Formula; Symmetry; Case; Theory; Result
Cu₃Ta; P4/mmm; -; SG4; volume 13.0 Å³/atom
AlB₃N₃Sb; R3m; -; AM05; volume 9.8 Å³/atom
CaSn2; Fd-3m; -; HSE12s; volume 28.9 Å³/atom
Si₂Ge₃C; Cm; -; r2SCAN meta-GGA; lowest optical phonon at the zone centre (negative if imaginary) 81.70 cm⁻¹
SnAl₄Sb₂Te; I-42m; -; PET-OMAD-S (machine-learned potential); formation energy -0.10 eV/atom
Ga₂Zn₂GdSr; P-3m1; -; PET-OMat-S (machine-learned potential); "elastic constant C44 23.60 GPa; Poisson's ratio (Hill average) 0.224; longitudinal speed of sound in a polycrystal 3.803 km/s; transverse speed of sound in a polycrystal 2.267 km/s; elastic Debye temperature 262.2 K"
TaRb₃Te₂Po₂; Fmm2; -; WC; hole mass (harmonic mean over directions) 0.696 m_e
ordered Na₀.₈Li₀.₂I; Immm; -; GW (G0W0 from r²SCAN); calculated band gap 5.96 eV
W₃Ta; P4/nmm; -; r2SCAN meta-GGA; "lattice constant a 3.192 Å; lattice constant c 12.83 Å; density 18.61 g/cm³; mean distance to the nearest neighbour 2.748 Å"
MnCu₂GeSe₄; I-42m; -; SCAN; net magnetic moment 0.62 μB/atom
Ag₂SrGe₂; I4/mmm; on the lattice of SrNi2Ge2; GGA-PBEsol; resistivity times mean free path, ρλ (along c) 11.98 10⁻¹⁶ Ω m²
TaNbWZn; I4/mmm; -; N12; bulk modulus 196 GPa